Zn2CdTe3 (Cmc2_1, no. 36) / vdW-DF3-opt1 / hole eff. mass (directional harmonic avg.) 0.192 mₑ
KSr2O6I (R-3) / PBEsol / hole eff. mass (directional harmonic avg.) 2.514 mₑ / G_VRH 24.77 GPa / VRH Young's modulus 65.30 GPa / elastic modulus C11 120.0 GPa / elastic modulus C12 48.21 GPa
KTlTe2 (I4/mcm) / HISS / hole eff. mass (directional harmonic avg.) 0.619 mₑ
In5AlSb6 (Pmm2) / r2SCAN / hole eff. mass (directional harmonic avg.) 0.059 mₑ
ZnSiGeO5 (C2/c, no. 15) / r2SCAN (remark: doubtful) / hole eff. mass (directional harmonic avg.) 2.514 mₑ
CsCl3 (R-3m, no. 166) / PBEsol (remark: doubtful) / hole eff. mass (directional harmonic avg.) 2.020 mₑ
FrRbK2OBr2 (I4mm, no. 107) / r2SCAN+D3(BJ)-ATM (remark: doubtful) / hole eff. mass (directional harmonic avg.) 1.766 mₑ
SnGeSTe (R3m) / r2SCAN (remark: doubtful) / hole eff. mass (directional harmonic avg.) 0.309 mₑ